DFT results

[DFT-r2SCAN] PtPd4Cu4 in I4/mmm, (001) surface, 3.7 Å film: average nearest-neighbor distance = 2.526 angstrom, slab thickness between the outermost nuclei = 1.846 angstrom, shortest interatomic distance = 2.454 angstrom
[DFT-r2SCAN] MgIr₂O₆ (001) in P4₂/mnm, no. 136, 4.6 Å film: average nearest-neighbor distance = 1.836 angstrom, slab thickness between the outermost nuclei = 3.946 angstrom, shortest interatomic distance = 1.762 angstrom